Simulation summary

Formula & Symmetry & System & Method & Remark & Result \\
\hline
MgNiMnF6 & P42nm & temperature: 300 & Boltzmann equation in r2SCAN+U & without scattering by spins & κl,avg at T = 300 K from r²SCAN+U 8.20 W/mK; lowest directional κL at 300 K (r2SCAN+U, phonon BTE) 7.54 W/mK; κL,max/κL,min at 300 K from the r²SCAN+U phonon BTE 1.26 \\
paramelaconite (Cu4O3) & - & temperature: 300 & Boltzmann equation in r2SCAN+U & without scattering by spins & κl,avg at T = 300 K from r²SCAN+U 13.7 W/mK; lowest directional κL at 300 K (r2SCAN+U, phonon BTE) 9.88 W/mK; κL,max/κL,min at 300 K from the r²SCAN+U phonon BTE 1.59 \\
Li2 O4 Ti1 Zn1 & No. 31 & temperature: 300 & Boltzmann equation in r2SCAN+U & - & κl,avg at T = 300 K from r²SCAN+U 14.0 W/mK; lowest directional κL at 300 K (r2SCAN+U, phonon BTE) 9.50 W/mK; κL,max/κL,min at 300 K from the r²SCAN+U phonon BTE 1.93; mean phonon Γ/ω at 300 K (r2SCAN+U BTE) 1.12 %; relative contribution of phonon coherences to the lattice thermal conductivity at 300 K (BTE, r2SCAN+U) 1.96 % \\
Cu8ZnCoTa6O24 & R3 & temperature: 300 & Boltzmann equation in r2SCAN+U & without scattering by spins & κl,avg at T = 300 K from r²SCAN+U 2.95 W/mK; lowest directional κL at 300 K (r2SCAN+U, phonon BTE) 2.82 W/mK; κL,max/κL,min at 300 K from the r²SCAN+U phonon BTE 1.14 \\
Cu1 O4 V1 Zn1 & No. 146 & temperature: 300 & Boltzmann equation in r2SCAN+U & - & κl,avg at T = 300 K from r²SCAN+U 0.77 W/mK; lowest directional κL at 300 K (r2SCAN+U, phonon BTE) 0.67 W/mK; κL,max/κL,min at 300 K from the r²SCAN+U phonon BTE 1.47; mean phonon Γ/ω at 300 K (r2SCAN+U BTE) 7.11 %; relative contribution of phonon coherences to the lattice thermal conductivity at 300 K (BTE, r2SCAN+U) 57.33 % \\
B2 Mo1 O6 W1 & No. 148 & temperature: 300 & Boltzmann equation in r2SCAN+U & without scattering by spins & κl,avg at T = 300 K from r²SCAN+U 29.7 W/mK; lowest directional κL at 300 K (r2SCAN+U, phonon BTE) 25.37 W/mK; κL,max/κL,min at 300 K from the r²SCAN+U phonon BTE 1.26 \\
MgFeV4O12 & C2/c & temperature: 300 & Boltzmann equation in r2SCAN+U & without scattering by spins & κl,avg at T = 300 K from r²SCAN+U 1.32 W/mK; lowest directional κL at 300 K (r2SCAN+U, phonon BTE) 1.20 W/mK; κL,max/κL,min at 300 K from the r²SCAN+U phonon BTE 1.17 \\
Cu2 Nb2 O11 Ta2 & No. 15 & temperature: 300 & Boltzmann equation in r2SCAN+U & - & κl,avg at T = 300 K from r²SCAN+U 2.39 W/mK; lowest directional κL at 300 K (r2SCAN+U, phonon BTE) 1.92 W/mK; κL,max/κL,min at 300 K from the r²SCAN+U phonon BTE 1.67; mean fractional phonon linewidth ⟨Γ/ω⟩ at T = 300 K from r²SCAN+U 3.2 %; relative contribution of phonon coherences to the lattice thermal conductivity at 300 K (BTE, r2SCAN+U) 28.99 % \\
NiO2 & Fd-3m & temperature: 300 & Boltzmann equation in r2SCAN+U & - & κl,avg at T = 300 K from r²SCAN+U 96.1 W/mK; lowest directional κL at 300 K (r2SCAN+U, phonon BTE) 96.11 W/mK; κL,max/κL,min at 300 K from the r²SCAN+U phonon BTE 1.00; mean phonon Γ/ω at 300 K (r2SCAN+U BTE) 0.16 %; relative contribution of phonon coherences to the lattice thermal conductivity at 300 K (BTE, r2SCAN+U) 0.61 % \\
Cu3 O11 Ta3 Ti1 & No. 9 & temperature: 300 & Boltzmann equation in r2SCAN+U & - & κl,avg at T = 300 K from r²SCAN+U 1.51 W/mK; lowest directional κL at 300 K (r2SCAN+U, phonon BTE) 1.24 W/mK; κL,max/κL,min at 300 K from the r²SCAN+U phonon BTE 1.48; mean fractional phonon linewidth ⟨Γ/ω⟩ at T = 300 K from r²SCAN+U 5.5 %; relative contribution of phonon coherences to the lattice thermal conductivity at 300 K (BTE, r2SCAN+U) 49.57 % \\
Mg4 Ni1 O5 & No. 166 & temperature: 300 & Boltzmann equation in r2SCAN+U & without scattering by spins & κl,avg at T = 300 K from r²SCAN+U 24.1 W/mK; lowest directional κL at 300 K (r2SCAN+U, phonon BTE) 15.61 W/mK; κL,max/κL,min at 300 K from the r²SCAN+U phonon BTE 1.82 \\
Cu1 Hg3 O4 & No. 15 & temperature: 300 & Boltzmann equation in r2SCAN+U & without scattering by spins & κl,avg at T = 300 K from r²SCAN+U 2.17 W/mK; lowest directional κL at 300 K (r2SCAN+U, phonon BTE) 2.03 W/mK; κL,max/κL,min at 300 K from the r²SCAN+U phonon BTE 1.22 \\